{"formula": "O3 on the COD-covered Ru(0001) surface (1.3 COD nm⁻²)", "case": "1.59 nm² cell, cod: 1,5-cyclooctadiene", "xc": "rev-vdW-DF2", "remark": "includes a transfer of charge that depends on the cell, and is probably overstated; an adsorbed state may be short-lived; only a state on top of the layer, and a chemisorbed one may have been missed; it may split as it lands", "length of the longest O-O bond within the adsorbed species [Å]": 1.34}